Relaxed structures from a DFT study of Cr on Si's site at the 90° Shockley partial in Si (Fd-3m)

They can include metastable forms and reference structures, such as a clean host or a free molecule. Learned potentials proposed many of the starting structures, and made any amorphous part.

The defect in the dipole's cell (CrSi575, charge +1, net moment 1.9 μB), relaxed in r2SCAN:
576
Lattice="18.8602 -18.9094 0.0129 21.0645 18.9094 -0.0214 0 0 15.3992" pbc="T T T"
Si 19.63 -16.151 0.014
Si 21.822 -15.349 0.017
Si 15.047 -13.019 0.009
Si 21.732 -12.99 0.012
Si 17.273 -12.216 0.013
Si 23.919 -12.16 0.011
Si 10.544 -9.879 0.015
Si 17.254 -9.848 0.011
Si 23.9 -9.815 0.008
Si 19.482 -9.058 0.01
Si 19.522 -6.695 0.011
Si 26.137 -6.688 0.001
Si 8.262 -5.887 0.009
Si 15.07 -5.903 0.005
Si 21.752 -5.902 0.008
Si 28.351 -5.923 0.022
Si 28.409 -3.575 0.04
Si 15.173 -3.535 0.005
Si 21.867 -3.543 0.01
Si 3.68 -2.758 0.017
Si 17.449 -2.761 0.006
Si 24.104 -2.749 0.001
Si 30.588 -2.726 0.04
Si 17.75 -0.411 0.016
Si 1.074 0.394 0.02
Si 19.992 0.394 0
Si 20.263 2.745 0.009
Si 26.999 2.708 -0.004
Si 33.96 2.669 -0.006
Si 7.336 2.789 0.001
Si 13.744 2.891 0.017
Si 29.311 3.399 0.024
Si 22.511 3.542 0.011
Si 36.18 3.522 -0.006
Si 15.953 3.6 0.008
Si 29.354 5.807 0.019
Si 16.015 5.936 0.007
Si 22.619 5.902 0.007
Si 31.596 6.623 -0.003
Si 18.226 6.705 0.003
Si 24.861 6.678 0.011
Si 24.894 9.045 0.004
Si 18.25 9.052 0.001
Si 13.847 9.825 0.019
Si 20.457 9.846 -0.003
Si 27.129 9.826 0.012
Si 13.824 12.159 0.043
Si 20.423 12.203 -0.009
Si 27.105 12.202 -0.001
Si 22.632 12.993 -0.008
Si 22.534 15.353 -0.013
Si 3.34 -0.4 0.077
Si 7.628 0.426 0.072
Si 13.352 0.608 0.265
Si 31.322 -0.528 0.836
Si 11.137 0.612 1.256
Si 11.723 -3.429 1.806
Si 33.479 -0.619 1.76
Si 10.576 2.864 1.76
Si 16.3 -16.152 1.928
Si 18.507 -15.352 1.937
Si 18.411 -12.993 1.934
Si 25.021 -12.957 1.922
Si 13.888 -12.263 1.935
Si 20.621 -12.202 1.934
Si 13.889 -9.87 1.928
Si 20.594 -9.843 1.932
Si 27.188 -9.814 1.905
Si 16.129 -9.068 1.938
Si 29.408 -9.09 1.923
Si 9.43 -9.048 1.94
Si 22.804 -9.043 1.933
Si 29.407 -6.768 1.929
Si 16.169 -6.69 1.941
Si 22.838 -6.69 1.933
Si 9.437 -6.642 1.929
Si 18.417 -5.911 1.937
Si 25.054 -5.906 1.926
Si 11.689 -5.829 1.869
Si 25.15 -3.553 1.931
Si 4.834 -3.535 1.945
Si 18.527 -3.546 1.942
Si 33.783 -2.921 1.929
Si 20.78 -2.754 1.933
Si 14.062 -2.706 1.91
Si 21.048 -0.4 1.929
Si 27.62 -0.423 1.918
Si 23.313 0.396 1.894
Si 37.671 0.395 1.876
Si 16.969 2.749 1.937
Si 23.612 2.745 1.933
Si 4.069 2.761 1.932
Si 32.718 3.371 1.926
Si 19.194 3.54 1.936
Si 25.898 3.501 1.937
Si 6.223 3.608 1.904
Si 12.71 3.726 1.921
Si 32.713 5.789 1.92
Si 19.299 5.897 1.929
Si 25.982 5.874 1.932
Si 12.733 6.034 1.929
Si 14.949 6.734 1.931
Si 21.522 6.694 1.93
Si 8.341 6.771 1.861
Si 28.266 9.024 1.935
Si 14.953 9.063 1.936
Si 21.557 9.055 1.925
Si 17.154 9.842 1.923
Si 23.781 9.845 1.926
Si 17.119 12.187 1.916
Si 23.757 12.211 1.921
Si 19.31 12.988 1.915
Si 25.981 13.007 1.923
Si 19.207 15.342 1.902
Si 21.394 16.144 1.907
Si 21.054 18.501 1.904
Si 31.582 -5.949 1.977
Si 31.567 -3.595 2.015
Si 27.366 -2.78 1.961
Si 7.059 -2.708 1.955
Si 14.535 -0.377 2.012
Si 4.473 0.413 1.997
Si 16.755 0.395 1.964
Si 30.366 2.653 2.026
Si 28.246 6.622 1.956
Si 6.786 -0.342 2.106
Si 29.81 0.35 2.369
Si 11.236 -0.345 3.465
Si 34.341 0.362 3.729
Si 9.465 3.682 3.694
Si 26.089 -9.069 3.838
Si 12.776 -9.035 3.846
Si 12.795 -6.635 3.825
Si 10.663 -2.652 3.754
Si 24.309 -0.402 3.844
Si 36.616 -0.413 3.798
Si 1.083 0.401 3.833
Si 26.529 0.371 3.815
Si 33.988 2.716 3.828
Si 13.684 2.779 3.828
Si 36.211 3.537 3.832
Si 9.446 6.007 3.763
Si 11.641 6.771 3.849
Si 18.24 9.033 3.844
Si 24.909 9.064 3.848
Si 20.447 9.835 3.848
Si 20.416 12.193 3.84
Si 27.148 12.253 3.844
Si 22.623 12.985 3.842
Si 22.518 15.344 3.833
Si 18.12 16.143 3.833
Si 19.633 -16.147 3.863
Si 21.824 -15.346 3.867
Si 15.062 -13.008 3.856
Si 21.726 -12.993 3.86
Si 17.285 -12.213 3.859
Si 23.921 -12.196 3.856
Si 10.547 -9.873 3.862
Si 23.888 -9.851 3.855
Si 17.261 -9.848 3.858
Si 19.487 -9.061 3.858
Si 19.524 -6.7 3.858
Si 26.095 -6.74 3.85
Si 28.311 -6.036 3.85
Si 15.058 -5.874 3.864
Si 21.749 -5.905 3.857
Si 8.325 -5.806 3.863
Si 28.337 -3.728 3.863
Si 34.835 -3.633 3.88
Si 15.134 -3.496 3.871
Si 21.858 -3.548 3.857
Si 8.312 -3.39 3.854
Si 3.656 -2.766 3.859
Si 24.083 -2.757 3.853
Si 17.429 -2.747 3.87
Si 3.32 -0.406 3.862
Si 17.729 -0.396 3.929
Si 13.436 0.421 3.905
Si 19.999 0.394 3.887
Si 20.27 2.747 3.862
Si 26.984 2.704 3.889
Si 7.29 2.891 3.856
Si 15.902 3.545 3.857
Si 22.517 3.541 3.857
Si 29.352 5.828 3.914
Si 15.994 5.897 3.853
Si 22.627 5.906 3.853
Si 31.605 6.633 3.852
Si 18.209 6.681 3.851
Si 24.871 6.688 3.852
Si 11.638 9.092 3.853
Si 13.851 9.833 3.854
Si 27.15 9.86 3.851
Si 13.834 12.166 3.868
Si 16.029 12.941 3.857
Si 30.468 -2.852 3.988
Si 29.318 3.431 3.977
Si 7.696 0.601 4.123
Si 29.897 -0.621 4.555
Si 9.902 0.603 5.123
Si 27.701 -0.61 5.572
Si 10.441 2.848 5.627
Si 11.715 -3.437 5.74
Si 33.45 -0.433 5.711
Si 37.723 0.402 5.718
Si 8.352 6.746 5.713
Si 21.114 18.51 5.75
Si 16.296 -16.151 5.786
Si 18.505 -15.356 5.791
Si 18.408 -12.996 5.789
Si 25.016 -12.946 5.796
Si 13.94 -12.206 5.782
Si 20.618 -12.209 5.788
Si 20.586 -9.852 5.786
Si 13.915 -9.83 5.77
Si 27.192 -9.83 5.759
Si 22.794 -9.061 5.78
Si 29.399 -9.067 5.789
Si 9.43 -9.047 5.788
Si 16.151 -9.049 5.782
Si 16.185 -6.681 5.78
Si 22.82 -6.713 5.784
Si 29.4 -6.745 5.795
Si 9.436 -6.647 5.785
Si 31.608 -6.008 5.816
Si 18.43 -5.907 5.783
Si 25.03 -5.943 5.777
Si 11.685 -5.834 5.764
Si 31.59 -3.687 5.845
Si 25.095 -3.607 5.783
Si 4.816 -3.549 5.778
Si 18.542 -3.547 5.785
Si 27.304 -2.896 5.771
Si 20.793 -2.751 5.786
Si 33.716 -2.799 5.769
Si 7.027 -2.709 5.77
Si 14.025 -2.699 5.821
Si 21.079 -0.401 5.804
Si 4.301 0.404 5.822
Si 23.319 0.404 5.793
Si 16.955 2.745 5.787
Si 4.067 2.77 5.782
Si 23.601 2.756 5.789
Si 19.188 3.534 5.783
Si 25.872 3.53 5.79
Si 32.861 3.515 5.786
Si 6.228 3.626 5.8
Si 12.655 3.58 5.754
Si 12.7 5.926 5.761
Si 19.295 5.895 5.779
Si 25.971 5.898 5.785
Si 32.783 5.886 5.774
Si 14.913 6.692 5.771
Si 21.521 6.687 5.778
Si 28.224 6.675 5.804
Si 14.937 9.032 5.773
Si 21.555 9.049 5.773
Si 28.257 9.057 5.784
Si 17.149 9.804 5.771
Si 23.78 9.836 5.774
Si 17.13 12.144 5.766
Si 23.75 12.202 5.767
Si 19.313 12.982 5.765
Si 25.972 12.995 5.767
Si 19.226 15.341 5.758
Si 21.412 16.145 5.763
Si 6.515 -0.375 5.883
Si 16.601 0.401 5.856
Si 30.637 2.691 5.879
Si 14.275 -0.338 5.952
Si 31.273 0.387 6.116
Si 9.81 -0.376 7.31
Si 10.411 -2.684 7.596
Si 26.791 0.341 7.587
Si 34.522 0.371 7.616
Si 9.46 3.672 7.587
Si 9.437 5.996 7.641
Si 19.628 -16.151 7.722
Si 21.82 -15.351 7.721
Si 15.066 -12.997 7.715
Si 21.73 -12.992 7.715
Si 17.288 -12.204 7.717
Si 23.917 -12.164 7.713
Si 10.55 -9.863 7.716
Si 17.261 -9.837 7.713
Si 23.896 -9.82 7.709
Si 12.786 -9.053 7.698
Si 19.487 -9.053 7.712
Si 26.105 -9.04 7.685
Si 12.818 -6.668 7.676
Si 19.525 -6.69 7.714
Si 26.131 -6.699 7.7
Si 8.262 -5.885 7.709
Si 15.075 -5.898 7.707
Si 21.753 -5.9 7.712
Si 28.344 -5.937 7.718
Si 28.394 -3.594 7.723
Si 34.827 -3.643 7.662
Si 8.186 -3.511 7.697
Si 15.177 -3.531 7.708
Si 21.866 -3.539 7.716
Si 3.68 -2.758 7.721
Si 17.453 -2.758 7.711
Si 24.102 -2.748 7.709
Si 17.76 -0.408 7.726
Si 24.472 -0.406 7.666
Si 36.727 -0.412 7.662
Si 1.068 0.394 7.746
Si 20.007 0.393 7.718
Si 20.264 2.745 7.712
Si 27.026 2.704 7.677
Si 34.012 2.706 7.714
Si 7.333 2.788 7.701
Si 13.742 2.891 7.716
Si 22.511 3.541 7.714
Si 29.331 3.453 7.731
Si 36.221 3.547 7.705
Si 15.951 3.603 7.706
Si 29.359 5.845 7.711
Si 16.013 5.94 7.703
Si 22.618 5.902 7.708
Si 31.609 6.647 7.698
Si 11.642 6.739 7.681
Si 18.225 6.704 7.704
Si 24.86 6.679 7.711
Si 24.893 9.048 7.703
Si 11.641 9.062 7.687
Si 18.249 9.05 7.703
Si 13.856 9.802 7.703
Si 20.456 9.846 7.698
Si 27.127 9.834 7.711
Si 13.844 12.127 7.715
Si 20.423 12.204 7.694
Si 27.103 12.208 7.698
Si 16.031 12.931 7.676
Si 22.632 12.994 7.695
Si 22.535 15.355 7.694
Si 18.118 16.132 7.676
Si 30.609 -2.874 7.801
Si 3.337 -0.4 7.789
Si 7.623 0.425 7.771
Si 13.351 0.608 7.965
Si 31.19 -0.633 8.246
Si 11.134 0.612 8.955
Si 33.338 -0.621 9.363
Si 11.723 -3.428 9.507
Si 10.575 2.863 9.459
Si 18.507 -15.353 9.648
Si 18.41 -12.994 9.641
Si 25.019 -12.96 9.623
Si 13.892 -12.257 9.638
Si 20.621 -12.201 9.638
Si 13.892 -9.864 9.631
Si 20.595 -9.842 9.635
Si 27.185 -9.82 9.607
Si 16.132 -9.065 9.64
Si 29.401 -9.094 9.626
Si 9.431 -9.044 9.643
Si 22.805 -9.041 9.635
Si 29.402 -6.773 9.631
Si 16.172 -6.687 9.644
Si 22.843 -6.688 9.636
Si 9.437 -6.639 9.63
Si 18.421 -5.907 9.641
Si 25.06 -5.903 9.627
Si 11.689 -5.827 9.57
Si 4.834 -3.536 9.649
Si 18.534 -3.542 9.647
Si 25.161 -3.549 9.634
Si 33.773 -2.909 9.6
Si 14.062 -2.704 9.611
Si 20.789 -2.75 9.642
Si 21.092 -0.399 9.641
Si 27.66 -0.426 9.631
Si 23.382 0.388 9.614
Si 37.655 0.39 9.644
Si 23.627 2.743 9.627
Si 4.069 2.759 9.635
Si 16.967 2.754 9.637
Si 32.732 3.388 9.63
Si 19.194 3.541 9.637
Si 25.911 3.494 9.624
Si 6.223 3.606 9.606
Si 12.709 3.726 9.621
Si 32.718 5.802 9.621
Si 19.298 5.897 9.63
Si 25.987 5.871 9.625
Si 12.732 6.033 9.629
Si 14.949 6.732 9.63
Si 21.521 6.694 9.63
Si 8.338 6.766 9.562
Si 28.264 9.035 9.632
Si 14.954 9.059 9.635
Si 21.556 9.056 9.626
Si 17.154 9.842 9.625
Si 23.781 9.845 9.626
Si 17.117 12.186 9.622
Si 23.757 12.21 9.622
Si 19.309 12.987 9.619
Si 25.981 13.007 9.626
Si 19.205 15.34 9.612
Si 21.393 16.143 9.617
Si 21.046 18.499 9.641
Si 16.3 -16.155 9.65
Si 31.614 -6.069 9.674
Si 31.626 -3.763 9.684
Si 27.383 -2.777 9.653
Si 7.059 -2.709 9.656
Si 14.534 -0.376 9.712
Si 4.476 0.412 9.703
Si 16.753 0.398 9.666
Si 30.384 2.691 9.712
Si 28.245 6.639 9.651
Si 6.789 -0.342 9.807
Si 29.883 0.372 9.841
Si 11.235 -0.345 11.164
Si 9.466 3.68 11.395
Si 26.098 -9.054 11.539
Si 12.773 -9.039 11.548
Si 12.794 -6.638 11.526
Si 10.662 -2.652 11.454
Si 36.477 -0.432 11.516
Si 34.101 0.277 11.475
Si 1.091 0.402 11.548
Si 33.934 2.661 11.547
Si 13.684 2.779 11.528
Si 36.167 3.505 11.54
Si 9.446 6.005 11.464
Si 24.875 6.684 11.548
Si 11.64 6.769 11.55
Si 18.238 9.034 11.547
Si 24.911 9.06 11.546
Si 20.446 9.835 11.55
Si 20.414 12.193 11.544
Si 27.148 12.25 11.546
Si 22.622 12.983 11.544
Si 22.517 15.341 11.538
Si 18.097 16.144 11.536
Si 19.636 -16.147 11.57
Si 21.826 -15.343 11.57
Si 15.04 -13.033 11.561
Si 21.73 -12.989 11.562
Si 17.268 -12.227 11.563
Si 23.925 -12.189 11.558
Si 10.546 -9.878 11.563
Si 17.256 -9.858 11.56
Si 23.896 -9.84 11.556
Si 19.484 -9.064 11.559
Si 19.529 -6.7 11.56
Si 26.115 -6.719 11.552
Si 28.331 -5.995 11.556
Si 15.056 -5.875 11.565
Si 21.757 -5.9 11.56
Si 8.325 -5.807 11.564
Si 28.373 -3.671 11.569
Si 34.808 -3.616 11.573
Si 15.133 -3.497 11.572
Si 21.877 -3.542 11.561
Si 8.313 -3.391 11.554
Si 30.572 -2.935 11.604
Si 3.655 -2.768 11.563
Si 17.428 -2.746 11.57
Si 24.111 -2.746 11.56
Si 3.326 -0.408 11.57
Si 17.733 -0.395 11.626
Si 24.413 -0.399 11.573
Si 13.433 0.422 11.603
Si 20.006 0.393 11.581
Si 26.678 0.367 11.594
Si 20.276 2.746 11.559
Si 26.996 2.717 11.58
Si 7.291 2.89 11.556
Si 15.901 3.55 11.558
Si 22.525 3.539 11.551
Si 29.347 5.829 11.598
Si 15.992 5.902 11.557
Si 22.63 5.904 11.55
Si 31.598 6.626 11.554
Si 18.208 6.683 11.552
Si 11.636 9.089 11.555
Si 13.857 9.807 11.569
Si 27.151 9.857 11.554
Si 13.842 12.127 11.593
Si 16.018 12.951 11.556
Si 29.306 3.439 11.677
Si 7.702 0.6 11.823
Si 30.432 -0.616 11.89
Si 9.906 0.603 12.824
Si 10.443 2.848 13.328
Si 11.713 -3.439 13.439
Si 27.94 -0.506 13.404
Si 37.671 0.386 13.395
Si 8.352 6.745 13.413
Si 21.083 18.506 13.439
Si 16.278 -16.164 13.483
Si 18.491 -15.362 13.49
Si 18.403 -13.001 13.488
Si 25.018 -12.946 13.495
Si 13.895 -12.253 13.482
Si 20.616 -12.206 13.487
Si 13.895 -9.864 13.47
Si 20.592 -9.846 13.486
Si 27.191 -9.831 13.459
Si 9.429 -9.053 13.489
Si 16.134 -9.069 13.481
Si 29.395 -9.069 13.489
Si 22.803 -9.046 13.48
Si 9.435 -6.651 13.485
Si 16.176 -6.695 13.478
Si 22.842 -6.693 13.484
Si 29.392 -6.748 13.498
Si 31.595 -6.022 13.527
Si 18.423 -5.914 13.481
Si 25.058 -5.906 13.477
Si 11.683 -5.837 13.463
Si 4.818 -3.553 13.478
Si 18.54 -3.552 13.481
Si 25.162 -3.559 13.481
Si 20.792 -2.754 13.482
Si 27.383 -2.798 13.49
Si 33.691 -2.782 13.471
Si 7.029 -2.711 13.47
Si 14.022 -2.7 13.519
Si 33.006 -0.493 13.467
Si 21.085 -0.403 13.494
Si 4.314 0.405 13.52
Si 16.595 0.402 13.549
Si 23.329 0.402 13.481
Si 30.493 2.479 13.54
Si 16.955 2.746 13.485
Si 4.073 2.771 13.482
Si 23.604 2.754 13.486
Si 32.734 3.402 13.485
Si 19.19 3.534 13.479
Si 25.874 3.529 13.487
Si 6.232 3.627 13.5
Si 12.657 3.58 13.454
Si 32.731 5.805 13.473
Si 12.701 5.926 13.461
Si 19.296 5.895 13.477
Si 25.971 5.895 13.483
Si 14.914 6.691 13.482
Si 21.523 6.686 13.475
Si 28.229 6.657 13.506
Si 14.936 9.032 13.494
Si 21.556 9.048 13.472
Si 28.258 9.044 13.486
Si 17.145 9.81 13.472
Si 23.782 9.832 13.472
Si 17.121 12.152 13.465
Si 23.752 12.198 13.466
Si 19.306 12.983 13.466
Si 25.974 12.992 13.468
Si 19.21 15.341 13.458
Si 21.399 16.143 13.461
Si 31.591 -3.705 13.552
Si 6.524 -0.376 13.582
Si 14.271 -0.338 13.648
Cr 30.427 0.019 14.093
Si 9.813 -0.377 15.011
Si 34.39 0.326 15.233
Si 10.411 -2.685 15.296
Si 36.644 -0.416 15.32
Si 26.74 0.354 15.309
Si 9.462 3.673 15.287
Si 9.438 5.997 15.34
Si 12.779 -9.064 15.395
Si 26.109 -9.031 15.383
Si 12.814 -6.676 15.373
Si 34.805 -3.638 15.362
Si 8.187 -3.513 15.397
Si 24.437 -0.406 15.373
Si 11.643 6.739 15.38
Si 11.641 9.062 15.386
Si 16.02 12.937 15.377
Si 18.098 16.137 15.374
